Simulation summary

Task: estimate the PBEsol result for NbNiPt (C2/c) (+3% biaxial strain in the (001) plane) (remark: without LO-TO splitting).
Answer: highest zone-center phonon frequency 274 cm-1

Q: What does AM05 give for Au₂MgSc (P4/mmm) (remark: without LO-TO splitting)?
A: The highest zone-center phonon frequency is 268 cm-1.

Q: What does r²SCAN give for Ba₂F₂S (P3̄m1) (remark: without LO-TO splitting)?
A: The highest zone-center phonon frequency is 265 cm-1.

Task: estimate the PBEsol result for CuBTeSe (Cc) (remark: without LO-TO splitting).
Answer: highest zone-center phonon frequency 557 cm-1

Q: What does MACE-MPA-0 (machine-learned potential) give for Ga₂Mg₃Rh (Immm) (+2% strain applied along the [100] axis) (remark: doubtful: it relaxed to a cell whose proportions differ from the given one's by over 8%; without LO-TO splitting)?
A: The highest zone-center phonon frequency is 267 cm-1.

Task: estimate the PBEsol result for BaHfO₈P₂ (C2/m) (remark: without LO-TO splitting).
Answer: highest zone-center phonon frequency 1173 cm-1

Q: What does PET-OMat-S (machine-learned potential) give for ordered Mo₀.₇₅W₀.₂₅N (P6̄m2) (+0.8% strain applied along the [112̄0] axis) (remark: without LO-TO splitting)?
A: The highest zone-center phonon frequency is 598 cm-1.

Task: estimate the r²SCAN result for AlV₃ (P4/mmm) (-1.6% biaxial strain parallel to (100)) (remark: without LO-TO splitting).
Answer: highest zone-center phonon frequency 349 cm-1

Q: What does rVV10 give for PtS₄Se₂Sn₂ (P3m1) (constrained to the Ti₂PtS₄Se₂ lattice) (remark: without LO-TO splitting)?
A: The highest zone-center phonon frequency is 356 cm-1.

Q: What does r²SCAN give for In3AlBi4 (Pm) (on the lattice of In3AlSb4) (remark: without LO-TO splitting)?
A: The highest zone-center phonon frequency is 304 cm-1.

Q: What does PBEsol give for Pd3Cu (Pmmm) (remark: without LO-TO splitting)?
A: The highest zone-center phonon frequency is 231 cm-1.

Task: estimate the SevenNet-0 (machine-learned potential) result for CaScCu2Ga2 (P-3m1) (remark: without LO-TO splitting).
Answer: highest zone-center phonon frequency 197 cm-1

Task: estimate the SevenNet-l3i5 (machine-learned potential) result for ordered VTa₀.₅Nb₀.₅N₂ (P3m1) (remark: without LO-TO splitting).
Answer: highest zone-center phonon frequency 628 cm-1

Q: What does r²SCAN+D3(BJ) give for 1T-HfSe₂ ([11̄00]–[0001] shear strain: +3%) (remark: without LO-TO splitting)?
A: The highest zone-center phonon frequency is 222 cm-1.

Q: What does HSE06 give for CrNi3Zn2 (P4/mmm) (remark: without LO-TO splitting)?
A: The highest zone-center phonon frequency is 282 cm-1.

Q: What does PET-OMAD-S+D3(BJ) (machine-learned potential) give for GeInSSb (P3m1) (constrained to the InGeAsS lattice) (remark: without LO-TO splitting)?
A: The highest zone-center phonon frequency is 291 cm-1.